DFT results

HSE06 ΔSCF on r²SCAN+rVV10 geometries run on aminated monoclinic HfO2(001), with 3.8 bridging NH2 and 3.8 bridging OH per nm², surface Hf atom (bonded to 5 O and N, and to F of the adsorbate; 1.1 Å below the adsorbate-free surface's top heavy atom; one of 2 alike) beside reacted hexafluorobutadiene (split into C4F5 (on O) and F (on Hf)), coverage 0.95 per nm² (remark: its lab check passed, but had no case like this; the surface is metastable, as it has a lower form; other products may be lower; less sure for a transition metal in a compound) finished: hafnium 4f7/2 core-electron binding energy shift (ΔCEBE) from the same level in the substrate = -0.18 eV